First-principles data

Within Tsu-Esaki tunnelling with the PBEsol/HSE06 barrier and PBEsol band mass, the WC gate electrode on 3-nm-thick HfO$_2$ and 0.5-nm-thick SiO$_2$ with a capping plane containing 2 Y and a contact plane containing 2 Ta is found to have a log10 of the gate leakage of -10.1 A/cm².
Within Tsu-Esaki tunnelling with the PBEsol/HSE06 barrier and PBEsol band mass, the TiN-gated HfO$_2$/SiO$_2$ stack (t_HfO$_2$ = 2.9 nm, t_SiO$_2$ = 0.4 nm, Al ×1 and Y ×1 in cap plane, Pd ×1 and Ru ×1 in contact plane) is found to have a log10 of the gate leakage of -7.50 A/cm².